{"compound": "wurtzite GaN", "space_group": "P63mc", "system": "on the lattice of AlN", "method": "PBEsol0", "calculated smallest direct gap [eV]": 4.430, "experiment": "unstrained GaN (P63mc): band gap 3.39 eV (bulk)"}
{"compound": "TiTa2NbO8 (titanium tantalum niobium oxide)", "space_group": "Immm", "system": "under uniaxial strain of +1% in the [100] direction", "method": "r²SCAN", "lattice constant a [Å]": 5.974, "lattice constant b [Å]": 6.779, "lattice constant c [Å]": 6.843, "density [g/cm³]": 7.558, "mean distance to the nearest neighbour [Å]": 2.012, "shortest distance from Nb to its first shell of neighbours [Å]": 2.030}